| formula | space group | method | result |
|---|---|---|---|
| N-phase sodium metaniobate | - | r²SCAN, for one domain at 0 K | absolute value of the piezoelectric charge constant d<sub>33</sub> along the c axis 15.7 pC/N |
| Li2HF | Pmc21 | r²SCAN, for one domain at 0 K | absolute value of the piezoelectric charge constant d<sub>33</sub> along the c axis 45.3 pC/N |
| BeCN<sub>2</sub> | Cmc2<sub>1</sub> | r²SCAN, for one domain at 0 K | absolute value of the piezoelectric charge constant d<sub>33</sub> along the c axis 0.0 pC/N |
| Ca<sub>2</sub>MgAsN | Ima2 | r²SCAN, for one domain at 0 K | absolute value of the piezoelectric charge constant d<sub>33</sub> along the c axis 11.5 pC/N |
| sodium sulfocyanate | Pmn2<sub>1</sub> | r²SCAN, for one domain at 0 K | absolute value of the piezoelectric charge constant d<sub>33</sub> along the c axis 1.1 pC/N |
| La3AgSiS7 | P63 | r²SCAN, for one domain at 0 K | absolute value of the piezoelectric charge constant d<sub>33</sub> along the c axis 7.2 pC/N |
| LuIn<sub>8</sub>P<sub>9</sub>S<sub>36</sub> | I-4 | r²SCAN+rVV10, for one domain at 0 K | absolute value of the piezoelectric charge constant d<sub>33</sub> along the c axis 0.0 pC/N |
| silver zinc phosphate | I-4 | r²SCAN, for one domain at 0 K | absolute value of the piezoelectric charge constant d<sub>33</sub> along the c axis 0.0 pC/N |
| K<sub>2</sub>MoO<sub>3</sub>F<sub>2</sub> | Pna2<sub>1</sub> | r²SCAN, for one domain at 0 K | absolute value of the piezoelectric charge constant d<sub>33</sub> along the c axis 15.5 pC/N |
| hexagonal HoGaO<sub>3</sub> | P6<sub>3</sub>cm | r²SCAN, for one domain at 0 K | absolute value of the piezoelectric charge constant d<sub>33</sub> along the c axis 0.3 pC/N |
| BaHSI | R3m | r²SCAN+rVV10, for one domain at 0 K | absolute value of the piezoelectric charge constant d<sub>33</sub> along the c axis 0.8 pC/N |
| Na4Nb3SbO12 | R-3 | a symmetry test for piezoelectricity | absolute value of the piezoelectric charge constant d<sub>33</sub> along the c axis 0.0 pC/N; maximum electromechanical coupling coefficient k_t² 0.0 %; maximum longitudinal piezoelectric strain coefficient 0.0 pC/N; highest longitudinal piezoelectric stress constant 0.00 C/m²; largest thin-film transverse piezoelectric coefficient e31,f 0.00 C/m²; maximum piezoelectric voltage constant g<sub>33</sub> 0 mV m/N |
| Li2CaSiO4 | Cm | r²SCAN, for one domain at 0 K | absolute value of the piezoelectric charge constant d<sub>33</sub> along the c axis 1.5 pC/N |
| Rb<sub>4</sub>Ta<sub>3</sub>SbO<sub>12</sub> | Pm | r²SCAN, for one domain at 0 K | absolute value of the piezoelectric charge constant d<sub>33</sub> along the c axis 42.5 pC/N |
| Na<sub>5</sub>Li<sub>4</sub>Ta<sub>3</sub>S<sub>12</sub> | I-42m | r²SCAN, for one domain at 0 K | absolute value of the piezoelectric charge constant d<sub>33</sub> along the c axis 0.0 pC/N |
| MgS<sub>3</sub> | Fdd2 | r²SCAN, for one domain at 0 K | absolute value of the piezoelectric charge constant d<sub>33</sub> along the c axis 3.5 pC/N |
| lead(II) zirconate | R3c | r²SCAN, for one domain at 0 K | absolute value of the piezoelectric charge constant d<sub>33</sub> along the c axis 25.8 pC/N |
| Nd<sub>3</sub>AgSiS<sub>7</sub> | P6<sub>3</sub> | r²SCAN+rVV10, for one domain at 0 K | absolute value of the piezoelectric charge constant d<sub>33</sub> along the c axis 7.5 pC/N |
| K3AgBr4 | R3m | r²SCAN+rVV10, for one domain at 0 K | absolute value of the piezoelectric charge constant d<sub>33</sub> along the c axis 7.1 pC/N |
| LiAl<sub>2</sub>Se<sub>3</sub>I | Cm | PBEsol, for one domain at 0 K | absolute value of the piezoelectric charge constant d<sub>33</sub> along the c axis 0.8 pC/N |
| C<sub>2</sub>HN<sub>3</sub> | Cc | r²SCAN, for one domain at 0 K | absolute value of the piezoelectric charge constant d<sub>33</sub> along the c axis 0.3 pC/N |
| CsV<sub>3</sub>O<sub>6</sub>(TeO<sub>3</sub>)<sub>2</sub> | P6<sub>3</sub> | r²SCAN, for one domain at 0 K | absolute value of the piezoelectric charge constant d<sub>33</sub> along the c axis 0.2 pC/N |
| RbIO3 | R3m | r²SCAN, for one domain at 0 K | absolute value of the piezoelectric charge constant d<sub>33</sub> along the c axis 24.1 pC/N |
| ZnBeCl<sub>4</sub> | I-4 | r²SCAN, for one domain at 0 K | absolute value of the piezoelectric charge constant d<sub>33</sub> along the c axis 0.0 pC/N |
| Rb3TeO3F3 | R3 | r²SCAN, for one domain at 0 K | absolute value of the piezoelectric charge constant d<sub>33</sub> along the c axis 15.2 pC/N |
| Sm3WO6(BO3) | P63 | r²SCAN, for one domain at 0 K | absolute value of the piezoelectric charge constant d<sub>33</sub> along the c axis 1.7 pC/N |
| SrZnGeO4 | I-4 | r²SCAN, for one domain at 0 K | absolute value of the piezoelectric charge constant d<sub>33</sub> along the c axis 0.0 pC/N |
| KCaIrH<sub>6</sub> | F-43m | r²SCAN, for one domain at 0 K | absolute value of the piezoelectric charge constant d<sub>33</sub> along the c axis 0.0 pC/N |
| NaZnP | P6<sub>3</sub>/mmc | a symmetry test for piezoelectricity | absolute value of the piezoelectric charge constant d<sub>33</sub> along the c axis 0.0 pC/N; maximum electromechanical coupling coefficient k_t² 0.0 %; maximum longitudinal piezoelectric strain coefficient 0.0 pC/N; highest longitudinal piezoelectric stress constant 0.00 C/m²; maximum piezoelectric voltage constant g<sub>33</sub> 0 mV m/N; hydrostatic piezoelectric charge coefficient 0.0 pC/N |
| α-NaOH | Cmcm | a symmetry test for piezoelectricity | absolute value of the piezoelectric charge constant d<sub>33</sub> along the c axis 0.0 pC/N; maximum electromechanical coupling coefficient k_t² 0.0 %; maximum longitudinal piezoelectric strain coefficient 0.0 pC/N; highest longitudinal piezoelectric stress constant 0.00 C/m²; maximum piezoelectric voltage constant g<sub>33</sub> 0 mV m/N; hydrostatic piezoelectric charge coefficient 0.0 pC/N |
| Zn2CsCl5 | P31m | r²SCAN+rVV10, for one domain at 0 K | absolute value of the piezoelectric charge constant d<sub>33</sub> along the c axis 13.4 pC/N |
| potassium metagermanate | Cmc2<sub>1</sub> | PBEsol, for one domain at 0 K | absolute value of the piezoelectric charge constant d<sub>33</sub> along the c axis 5.2 pC/N |